With r2SCAN, we obtain for pyrite-type NiAs2 (Pa-3) a compression modulus of 127 GPa.
With r2SCAN, we obtain for Ni4LaB (P6/mmm) a compression modulus of 155 GPa.
With r2SCAN, we obtain for Mo3W2Nb (Cmmm) a compression modulus of 271 GPa.
Calculations on In2SrSe4 (I422) with r²SCAN+rVV10 yield a compression modulus of 33 GPa.
Calculations on Al2AuPdSr (P4/nmm) with r2SCAN yield a compression modulus of 84 GPa.
With r2SCAN, we obtain for AlScLa14 (P4/mmm) a compression modulus of 27 GPa.
With r2SCAN, we obtain for KSn2P3O12 (R-3c) a compression modulus of 131 GPa.
Calculations on Dy5Pd2In4 (Pbam) with r2SCAN yield a compression modulus of 74 GPa.
Calculations on Y6SeS5 (C2/m) with r2SCAN yield a compression modulus of 94 GPa.
With r2SCAN, we obtain for Sc2SiSe (P4/mmm) a compression modulus of 86 GPa.
Calculations on InMg3N (Pm-3m) with r2SCAN yield a compression modulus of 77 GPa.
Calculations on TiPN3 (P-1) with r2SCAN yield a compression modulus of 233 GPa.